Calculated properties

## beryllium- and silicon-codoped wurtzite GaN, with 12.5% and 12.5% of cation sites occupied, respectively, single-domain, fully relaxed Ga36Be6Si6N48 supercell, one special quasi-random structure
hybrid DFT (HSE06) results
remark: not checked against measurements
piezoelectric constant e33: 0.48 C/m²
piezoelectric constant e31: -0.35 C/m²
piezoelectric constant e15: -0.23 C/m²
piezoelectric constant e31,f of a clamped film: -0.47 C/m²

## bare Cu(111), Cl atom (in ClH2Si; bonded to Si) of the adsorbed product of the step SiH2Cl2 → SiH2Cl* + Cl*, coverage 1.14 per nm²
r2SCAN ΔSCF on r2SCAN+rVV10 geometries results
remark: its lab check passed, but had no case like this; the product may have lower forms
core-level Cl 2p3/2 binding energy (from the Fermi level, calibrated to one measured line): 198.87 eV

## [TeO2(OH)2]²⁻(aq), four-coordinate seesaw, total spin 0
B3LYP-D4/C-PCM with no outer waters results
bond length from Te to oxo: 1.891 Å
bond length from Te to hydroxide: 2.196 Å

## hydroxylated monoclinic ZrO2(-111), with 4.5 bridging OH per nm², C atom (in C6H5S; bonded to 2 C and S) of reacted PhSH (split into C6H5S (on Zr) and H (on O)), coverage 0.75 per nm²
PBEsol ΔSCF on r2SCAN+rVV10 geometries results
remark: its lab check passed, but had no case like this; other products may be lower
core-level C 1s binding energy (from the vacuum level of the adsorbate-free surface, calibrated to one measured line): 289.60 eV

## diamond-cubic Ge [No. 227], Na at an interstitial site, defect charge +1, carrier-phonon scattering not included
r2SCAN + T-matrix and Boltzmann transport results
remark: this method missed its lab check on dopants that give free carriers
lattice thermal conductivity at 300 K (1e17 defects/cm³): 60.4 W/(m K)
lattice thermal conductivity at 300 K (1e18 defects/cm³): 60.1 W/(m K)
lattice thermal conductivity at 300 K (1e19 defects/cm³): 58.1 W/(m K)
lattice thermal conductivity at 300 K (1e20 defects/cm³): 47.0 W/(m K)
lattice thermal conductivity at 300 K (1e21 defects/cm³): 28.0 W/(m K)

## HfO2 [Pca21], vacancy of O, on the O site with 4 Hf neighbours at a mean 2.18 Å, net spin 1 μB at charge -1 and 0 μB at charge -2
hybrid DFT (HSE06) results
mass-weighted displacement ΔQ between the charge states (-1/-2): 2.53 amu^½ Å
largest displacement of an atom between the charge states (-1/-2): 0.13 Å

## polar orthorhombic (Pca21) ZrO2 with Sr on 3.12% of the cation sites and compensating vacancies on 1.56% of the O sites, (001) film at -1% biaxial strain, one quasi-random Zr31SrO63 cell
DFT (LDA) results
remark: not checked against measurements
mean static permittivity (at fixed strain): 24.1
static permittivity normal to the film (at fixed strain): 26.6
mean optical permittivity: 5.43
static permittivity along the long axis a (at fixed strain): 20.6
static permittivity along b (at fixed strain): 25.0
static permittivity along the polar axis c (at fixed strain): 26.6

## Mo(OH)(ad) + H(ad) → Mo(ad) + H2O(ad) on Mo(321)
rev-vdW-DF2 results
remark: this method puts whole depositions too far uphill
reaction energy (each species adsorbed separately): 1.51 eV

## the gas-phase dissociative electron attachment e⁻ + RuMe3 → RuMe2 + CH3⁻
CCSD(T)//ωB97X-D3(BJ) results
remark: not checked against measurements
thermochemical threshold energy at 0 K: 2.44 eV

## the reaction Ru(dmbd)(CO)3* → Ru(CO)3* + dmbd* on Ru(10-11), dmbd: 2,3-dimethylbutadiene
r2SCAN+rVV10//rev-vdW-DF2 results
remark: this method puts whole depositions too far uphill; a ligand is bound by another atom than usual
reaction energy (each species adsorbed separately): -0.34 eV

## amorphous In-Ga oxide (In:Ga = 1:2), In atom (neighbours O at 2.07, 2.10, 2.16, 2.21, 2.41 and 2.47 Å; nearest metal Ga at 2.88 Å; 4.02 Å from the defect) at an O vacancy (charge +1; the missing O was bonded to 1 In and 2 Ga; nearest metals Ga at 1.7 Å, In at 2.1 Å, Ga at 2.5 Å, In at 3.1 Å and Ga at 3.6 Å)
HSE06 on r2SCAN geometries results
remark: a learned potential made the glass; this form is never the stable one in HSE06
net s spin on the atom (in its PAW sphere): 0.004 electrons
net p spin on the atom (in its PAW sphere): 0.001 electrons
net d spin on the atom (in its PAW sphere): 0.000 electrons

## amorphous InGaZnO_x (In/Ga/Zn molar ratio 3/1/1), O atom (bonded to 2 In and 1 Ga; 2.83 Å from the defect) at an O vacancy holding one H (charge +1; as H on metal; the missing O was bonded to 3 In and 1 Ga; nearest metals Ga at 2.0 Å, In at 2.3 Å, In at 2.4 Å, In at 2.5 Å and In at 2.9 Å)
LAK on r2SCAN geometries results
remark: such values missed their lab check; a learned potential made the glass
quadrupole coupling C_Q of ¹⁷O: 2.72 MHz